DFT results

We ran LDA on the neutral Ag vacancy (5-fold site) in Ag<sub>3</sub>As<sub>2</sub>O<sub>8</sub> (space group P-1) (relative to the pure elements, supercell of 26 atoms) (remark: doubtful: it includes the strain energy of another functional's geometry) and found that its formation energy is 1.9 eV.
When neutral C at an interstitial site in LaPdIn<sub>4</sub>Ga<sub>2</sub> (space group P4/mmm) (relative to the pure elements, supercell of 32 atoms) is calculated with MACE-MPA-0 (machine-learned potential), the formation energy is 2.2 eV.
We ran PBEsol on a neutral Se-on-S antisite (site 4 of 5) in Cd2Zn4S5Se (space group Cm) (36-atom cell, from the pure elements) and found that its formation energy is 0.2 eV.
We ran HSE06 on the neutral In vacancy (site 1 of 3) in In<sub>3</sub>AlAs<sub>2</sub>Sb<sub>2</sub> (space group P1) (relative to the pure elements, supercell of 32 atoms) (remark: doubtful: it includes the strain energy of another functional's geometry) and found that its formation energy is 3.2 eV.
We ran MACE-MPA-0+D3(BJ) (machine-learned potential) on a neutral Al-on-Sc antisite defect (site 1 of 3) in ScAlN<sub>2</sub> (space group P4mm) (relative to the pure elements, supercell of 48 atoms) and found that its formation energy is 1.1 eV.
When the neutral Se vacancy (site 3 of 6) in TaW<sub>3</sub>S<sub>2</sub>Se<sub>6</sub> (space group Pm) (relative to the pure elements, supercell of 24 atoms) is calculated with PET-OMat-S (machine-learned potential) (remark: doubtful: it includes the strain energy of another functional's geometry), the formation energy is 2.8 eV.
We ran LDA on the neutral In vacancy in Mg<sub>9</sub>In<sub>2</sub>Sn (space group P4/mmm) (relative to the pure elements, supercell of 24 atoms) and found that its formation energy is 1.5 eV.
When a neutral Ti-on-In antisite defect in Ti<sub>3</sub>In (space group Fm-3m) (supercell of 32 atoms, under titanium-rich conditions) is calculated with r²SCAN (remark: doubtful), the formation energy is 0.0 eV.
We ran rev-vdW-DF2 on a neutral Ga vacancy in LaGaSe2 (space group Pmn21) (32-atom cell, from the pure elements) (remark: doubtful: it includes the strain energy of another functional's geometry) and found that its formation energy is 1.3 eV.
We ran HSE06 on the neutral As vacancy in BaMnAs<sub>2</sub>O<sub>8</sub> (space group C2/m) (relative to the pure elements, supercell of 36 atoms) (remark: not the ground state; doubtful) and found that its formation energy is 8.3 eV.
We ran r²SCAN on neutral B at an interstitial site in Y<sub>6</sub>BiSe<sub>5</sub> (space group C2/m) (relative to the pure elements, supercell of 36 atoms) and found that its formation energy is 2.7 eV.
When a neutral Rh-on-As antisite defect (5-fold site) in Ca<sub>2</sub>TiRh<sub>4</sub>As<sub>3</sub> (space group P-4m2) (relative to the pure elements, supercell of 30 atoms) is calculated with PET-OMAD-S (machine-learned potential), the formation energy is 2.5 eV.
We ran r²SCAN on the neutral Zr vacancy (site 2 of 3) in Zr<sub>5</sub>P<sub>2</sub>Se<sub>4</sub> (space group C2/m) (relative to the pure elements, supercell of 33 atoms) (remark: doubtful: it includes the strain energy of another functional's geometry) and found that its formation energy is 2.2 eV.
When the neutral S vacancy (3-fold site) in Rh<sub>3</sub>S<sub>8</sub> (space group R-3) (supercell of 33 atoms, under rhodium-rich conditions) is calculated with BEEF-vdW (remark: doubtful: it includes the strain energy of another functional's geometry), the formation energy is 0.8 eV.
When a neutral Co-on-Cr antisite defect in CrFeCo<sub>2</sub> (space group P4/mmm) (relative to the pure elements, supercell of 32 atoms) is calculated with PET-OMat-S (machine-learned potential), the formation energy is 0.3 eV.
When a neutral H interstitial in Ru3Sn2S2 (space group R-3m) (28-atom cell, from the pure elements) is calculated with HSE06 (remark: doubtful: it includes the strain energy of another functional's geometry), the formation energy is -0.2 eV.
When a neutral Te vacancy (site 2 of 2) in Sc2Te3 (space group C2/m) (30-atom cell, Te-rich) is calculated with LDA (remark: doubtful: it includes the strain energy of another functional's geometry), the formation energy is 3.2 eV.
When the neutral Te vacancy (site 1 of 4) in TiPt<sub>3</sub>Te<sub>8</sub> (space group P-3m1) (relative to the pure elements, supercell of 36 atoms) is calculated with rVV10 (remark: doubtful), the formation energy is 1.5 eV.
When a neutral Co-on-Ta antisite defect in Ti<sub>2</sub>Ta<sub>2</sub>Co (space group I4/mmm) (relative to the pure elements, supercell of 25 atoms) is calculated with BEEF-vdW (remark: doubtful: it includes the strain energy of another functional's geometry), the formation energy is -0.9 eV.
When the neutral Bi vacancy in CsNa<sub>2</sub>Bi (space group P-3m1) (relative to the pure elements, supercell of 32 atoms) is calculated with PET-OMat-S (machine-learned potential), the formation energy is 1.9 eV.
We ran PBEsol on the neutral Mo vacancy in WMoRh<sub>2</sub> (space group Pmm2) (relative to the pure elements, supercell of 32 atoms) and found that its formation energy is 3.0 eV.
When a neutral Li-on-Fe antisite defect in elpasolite-type K<sub>2</sub>LiFeF<sub>6</sub> (relative to the pure elements, supercell of 40 atoms) is calculated with PBEsol, the formation energy is 1.9 eV.
When a neutral In self-interstitial in MgLa<sub>2</sub>InN (space group P4/mmm) (relative to the pure elements, supercell of 30 atoms) is calculated with vdW-DF3-opt2 (remark: doubtful: it includes the strain energy of another functional's geometry), the formation energy is 2.1 eV.
When the neutral Ba vacancy in Ba<sub>2</sub>ZnAl<sub>7</sub> (space group P-4m2) (relative to the pure elements, supercell of 40 atoms) is calculated with optPBE-vdW (remark: doubtful: it includes the strain energy of another functional's geometry), the formation energy is 3.2 eV.
When a neutral Ti-on-Zn antisite defect in Sc<sub>2</sub>TiZnN (space group P4/mmm) (relative to the pure elements, supercell of 30 atoms) is calculated with MACE-MPA-0 (machine-learned potential), the formation energy is 1.3 eV.
We ran HSE06 on a neutral B-on-Se antisite defect in a sheet of BSe (supercell of 36 atoms, under boron-rich conditions) (remark: doubtful: it includes the strain energy of another functional's geometry) and found that its formation energy is 2.9 eV.
When a neutral C vacancy (next to 1 Hf, 3 Nb and 2 W) in HfNb4WC4 (space group P-1) (30-atom cell, from the pure elements) is calculated with PBEsol, the formation energy is 1.2 eV.
We ran r²SCAN on the neutral Ni vacancy (site 1 of 3) in La<sub>2</sub>IrNi<sub>4</sub>Sb<sub>3</sub> (space group P-4m2) (relative to the pure elements, supercell of 30 atoms) and found that its formation energy is 0.2 eV.
We ran PBEsol on a neutral F vacancy in CsHF (space group C2/m) (24-atom cell, from the pure elements) and found that its formation energy is 5.8 eV.
We ran r²SCAN on a neutral Ga vacancy in GaAlS3 (space group R32) (40-atom cell, from the pure elements) and found that its formation energy is 5.1 eV.
When a neutral Au-on-Pt antisite defect in Pt<sub>2</sub>PdAu<sub>9</sub> (space group P4/mmm) (relative to the pure elements, supercell of 24 atoms) is calculated with HSE06 (remark: doubtful: it includes the strain energy of another functional's geometry), the formation energy is -0.2 eV.
When a neutral Cd vacancy in CdZn3S2Se2 (space group R3m) (32-atom cell, from the pure elements) is calculated with r²SCAN, the formation energy is 4.0 eV.